Simulation summary

According to r²SCAN, TiRh2Ni (space group P4/mmm) has a length of lattice vector a of 3.826 angstrom and a lattice constant c of 3.589 angstrom.
At the SCAN+rVV10 level, Co_Si (site 3 of 5) in ordered Si0.5Ge0.5 (space group Pmm2) (1 in 16) (remark: doubtful: it includes the strain energy of another functional's geometry) shows a substitution energy E_sub of 1.66 eV.